LiMn(AsO4)(CO3) (P21) | r2SCAN+U | average QTAIM charge of Li 0.92 e | average QTAIM charge of Mn 2.05 e | average QTAIM charge of C 2.38 e | average QTAIM charge of As 2.88 e | average QTAIM charge of O -1.18 e
K4Tl3ScO8 (R-3m) | r²SCAN | average QTAIM charge of K 0.82 e | average QTAIM charge of Tl 1.50 e | average QTAIM charge of Sc 2.11 e | average QTAIM charge of O -1.24 e
Sc2PtZn2 (Cmmm) | r²SCAN | average QTAIM charge of Sc 1.57 e | average QTAIM charge of Pt -1.85 e | average QTAIM charge of Zn -0.64 e
Na3Li2PuO6 (C2/m) | r2SCAN+U | average QTAIM charge of Na 0.87 e | average QTAIM charge of Li 0.91 e | average QTAIM charge of Pu 2.69 e | average QTAIM charge of O -1.18 e
Pd5Cu4In (P4/mmm) | r²SCAN | average QTAIM charge of Pd -0.33 e | average QTAIM charge of Cu 0.24 e | average QTAIM charge of In 0.71 e
SrPdSi3 (I4mm) | r²SCAN | average QTAIM charge of Sr 1.38 e | average QTAIM charge of Pd -1.11 e | average QTAIM charge of Si -0.09 e
SrMgPt2Ga (I-4m2) | r²SCAN | average QTAIM charge of Sr 1.42 e | average QTAIM charge of Mg 1.57 e | average QTAIM charge of Pt -1.65 e | average QTAIM charge of Ga 0.32 e
Ca2LaPt (Pnma) | r²SCAN | average QTAIM charge of Ca 1.19 e | average QTAIM charge of La 0.27 e | average QTAIM charge of Pt -2.65 e
Sr6N3HI2 (P-3m1) | r2SCAN+rVV10 | average QTAIM charge of Sr 1.41 e | average QTAIM charge of N -2.00 e | average QTAIM charge of H -0.80 e | average QTAIM charge of I -0.81 e
Sr4SnS5 (I4) | r2SCAN+rVV10 | average QTAIM charge of Sr 1.52 e | average QTAIM charge of Sn 1.01 e | average QTAIM charge of S -1.42 e
Rb5O2Br (Cmcm) | r2SCAN+rVV10 | average QTAIM charge of Rb 0.76 e | average QTAIM charge of O -1.49 e | average QTAIM charge of Br -0.85 e
Mg5Ir2 (P63/mmc) | r²SCAN | average QTAIM charge of Mg 1.50 e | average QTAIM charge of Ir -3.75 e
La2IrCu3Ga4 (P-4m2) | r²SCAN | average QTAIM charge of La 1.55 e | average QTAIM charge of Ir -1.27 e | average QTAIM charge of Cu -0.49 e | average QTAIM charge of Ga -0.09 e
ZrRuIn5 (P4/mmm) | r²SCAN | average QTAIM charge of Zr 1.21 e | average QTAIM charge of Ru -0.88 e | average QTAIM charge of In -0.07 e
Zr3SnB (Cmcm) | r²SCAN | average QTAIM charge of Zr 1.30 e | average QTAIM charge of Sn -1.66 e | average QTAIM charge of B -2.23 e
TiRh6Al (P4/mmm) | r²SCAN | average QTAIM charge of Ti 1.57 e | average QTAIM charge of Rh -0.60 e | average QTAIM charge of Al 2.01 e
Ba6AuO2 (C2/c) | r2SCAN+rVV10 | average QTAIM charge of Ba 0.81 e | average QTAIM charge of Au -1.85 e | average QTAIM charge of O -1.50 e
Ca2YTaN4 (P2/m) | r²SCAN | average QTAIM charge of Ca 1.43 e | average QTAIM charge of Y 1.96 e | average QTAIM charge of Ta 2.53 e | average QTAIM charge of N -1.84 e
Li4MnU3Se8 (R-3m) | r²SCAN | average QTAIM charge of Li 0.91 e | average QTAIM charge of Mn 1.20 e | average QTAIM charge of U 1.86 e | average QTAIM charge of Se -1.30 e
Mg2ZrPt3 (P4/mmm) | r²SCAN | average QTAIM charge of Mg 1.62 e | average QTAIM charge of Zr 1.64 e | average QTAIM charge of Pt -1.63 e
C15H15NO5 (P-1) | r2SCAN+rVV10 | average QTAIM charge of C 0.41 e | average QTAIM charge of H 0.08 e | average QTAIM charge of O -1.20 e | average QTAIM charge of N -1.27 e
TaNb12Sb3 (Pmmm) | r²SCAN | average QTAIM charge of Ta -0.28 e | average QTAIM charge of Nb 0.31 e | average QTAIM charge of Sb -1.16 e
KYbGeSe4 (P21) | r2SCAN+rVV10 | average QTAIM charge of K 0.84 e | average QTAIM charge of Yb 1.78 e | average QTAIM charge of Ge 1.01 e | average QTAIM charge of Se -0.90 e
Ni6ZnB3 (Cmc21) | r²SCAN | average QTAIM charge of Ni 0.04 e | average QTAIM charge of Zn 0.52 e | average QTAIM charge of B -0.26 e
K2Np3O8(TeO3)2 (P-1) | r2SCAN+U | average QTAIM charge of K 0.89 e | average QTAIM charge of Np 2.90 e | average QTAIM charge of Te 2.39 e | average QTAIM charge of O -1.09 e
BiVSe2 (C2) | r²SCAN | average QTAIM charge of Bi 0.40 e | average QTAIM charge of V 1.37 e | average QTAIM charge of Se -0.88 e
BaGaSi (P-6m2) | r²SCAN | average QTAIM charge of Ba 1.17 e | average QTAIM charge of Ga -0.37 e | average QTAIM charge of Si -0.80 e
Mn2AuGa (P4/mmm) | r²SCAN | average QTAIM charge of Mn 0.68 e | average QTAIM charge of Au -1.22 e | average QTAIM charge of Ga -0.14 e
ZrNi2B2 (Cmc21) | r²SCAN | average QTAIM charge of Zr 1.82 e | average QTAIM charge of Ni -0.24 e | average QTAIM charge of B -0.66 e
Sr2Ga3Al (P-6m2) | r²SCAN | average QTAIM charge of Sr 1.38 e | average QTAIM charge of Ga -1.14 e | average QTAIM charge of Al 0.67 e
Co8Zn (I4/mmm) | r²SCAN | average QTAIM charge of Co -0.01 e | average QTAIM charge of Zn 0.11 e
SrPdIn5 (P4/mmm) | r²SCAN | average QTAIM charge of Sr 1.23 e | average QTAIM charge of Pd -0.89 e | average QTAIM charge of In -0.07 e